Compound  Space group  Method  Remark  Result
CrInO$_3$  R$\bar{3}$, No. 148  HSE06  -  calculated least direct gap 4.00 eV
UMgKBr$_6$  P$\bar{3}$1c, No. 163  HSE06  -  calculated least direct gap 3.06 eV
Ba$_2$PoO$_4$  I4/mmm, No. 139  HSE06  -  calculated least direct gap 0.92 eV; calculated band gap with spin-orbit coupling 0.19 eV; calculated least direct gap with spin-orbit coupling 0.19 eV
CrGaBiO$_6$  P4$_2$nm, No. 102  HSE06  -  calculated least direct gap 2.47 eV; calculated band gap with spin-orbit coupling 2.29 eV
CdSrRb$_2$Br$_6$  P2$_1$/c, No. 14  HSE06  -  calculated least direct gap 4.78 eV; calculated band gap with spin-orbit coupling 4.54 eV; calculated least direct gap with spin-orbit coupling 4.61 eV
MnMgNa$_2$Cl$_6$  R3, No. 146  HSE06  -  calculated least direct gap 5.67 eV
RuPuBa$_2$O$_6$  Fm$\bar{3}$m, No. 225  HSE06  -  calculated least direct gap 1.34 eV
HoRbTe$_2$  R$\bar{3}$m, No. 166  HSE06  4f levels left out  calculated least direct gap 2.94 eV; calculated band gap with spin-orbit coupling 1.65 eV; calculated least direct gap with spin-orbit coupling 2.58 eV
U$_2$ThCs$_3$O$_9$  P3m1, No. 156  HSE06  -  calculated least direct gap 3.04 eV
FeTl$_2$Br$_2$F$_2$  C2/m, No. 12  HSE06  -  calculated least direct gap 3.68 eV; calculated band gap with spin-orbit coupling 3.30 eV
Ca$_2$SrPN  P4/mmm, No. 123  HSE06  -  calculated least direct gap 1.17 eV; calculated band gap with spin-orbit coupling 1.17 eV
CuY$_3$GeSe$_7$  P6$_3$, No. 173  HSE06  -  calculated least direct gap 2.06 eV; calculated band gap with spin-orbit coupling 2.00 eV
Np$_3$Tl$_2$KO$_{12}$  R$\bar{3}$m, No. 166  HSE06  -  calculated least direct gap 2.29 eV; calculated band gap with spin-orbit coupling 1.98 eV; calculated least direct gap with spin-orbit coupling 1.98 eV
K3PmY2S6  C2/m  r2SCAN+rVV10  4f levels left out  calculated least direct gap 2.98 eV
PaCs$_3$Se$_4$  Cmmm, No. 65  HSE06  -  calculated least direct gap 2.28 eV; calculated band gap with spin-orbit coupling 1.97 eV; calculated least direct gap with spin-orbit coupling 2.04 eV
AlSbO3  P212121  HSE06  -  calculated least direct gap 5.25 eV; calculated band gap with spin-orbit coupling 5.16 eV; calculated least direct gap with spin-orbit coupling 5.24 eV
ordered MgTe$_{0.8}$S$_{0.2}$  P3m1, No. 156  HSE06  -  calculated least direct gap 2.46 eV; calculated band gap with spin-orbit coupling 2.17 eV; calculated least direct gap with spin-orbit coupling 2.17 eV
Ca2CrMoO6  P21/c  HSE06  -  calculated least direct gap 1.60 eV
Sn$_2$Si$_2$O$_7$  P$\bar{1}$, No. 2  HSE06  -  calculated least direct gap 4.06 eV; calculated band gap with spin-orbit coupling 4.01 eV; calculated least direct gap with spin-orbit coupling 4.06 eV
MgKAsI$_6$  P312, No. 149  HSE06  -  calculated least direct gap 3.16 eV; calculated band gap with spin-orbit coupling 2.84 eV; calculated least direct gap with spin-orbit coupling 2.87 eV
TmHo$_2$Cs$_3$Te$_6$  C2/m, No. 12  HSE06  4f levels left out  calculated least direct gap 2.57 eV; calculated band gap with spin-orbit coupling 1.59 eV; calculated least direct gap with spin-orbit coupling 2.38 eV
C$_{14}$H$_4$Br$_{10}$  P$\bar{1}$, No. 2  HSE06  -  calculated least direct gap 3.59 eV; calculated band gap with spin-orbit coupling 3.46 eV
TmNdCs$_2$Se$_4$  P2/m, No. 10  r2SCAN+rVV10  4f levels left out  calculated least direct gap 2.05 eV
BiIn2CrO6  R3  HSE06  -  calculated least direct gap 3.50 eV; calculated band gap with spin-orbit coupling 3.23 eV